crystal  space group  case  method  result
ZrCuGa2  P4/nmm  -  PBEsol  formation enthalpy -0.4 eV/atom
CuAlSSe  R3m  -1.5% biaxial strain in the (11-20) plane  PBE  strain energy Es 2.206 meV per atom; half-trace of the in-plane stress tensor (compression negative) -1.187 GPa
tetragonal ZnTiCo₆C₂  #123  -  MACE-MPA-0 (machine-learned potential)  bulk modulus B 212 GPa
orthorhombic MgZnO₂  #26  -0.8% axial strain in the [100] direction  PET-MAD-S 1.6 (machine-learned potential)  wavenumber of the lowest-lying optical phonon at the Brillouin zone centre (negative if imaginary) 97.45 cm^-1